Task: estimate the DFT (PBE) result for Zn2GeSiN4 [Pc, no. 7].
Answer: mean distance from Zn to its 4 nearest neighbours 2.066 Å

Task: estimate the r2SCAN meta-GGA result for ZnCdIn2Al2O8 [Imm2].
Answer: mean distance from Zn to its 4 nearest neighbours 2.058 Å

Q: What does DFT (PBE) give for Zn2Cd2SSeTe2 [Pmm2]?
A: The mean distance from Zn to its 4 nearest neighbours is 2.575 Å.

Q: What does r2SCAN meta-GGA give for Mg2Zn3CdO6 [Cm]?
A: The mean distance from Zn to its 4 nearest neighbours is 1.986 Å and the mean distance from Cd to its 4 nearest neighbours is 2.168 Å.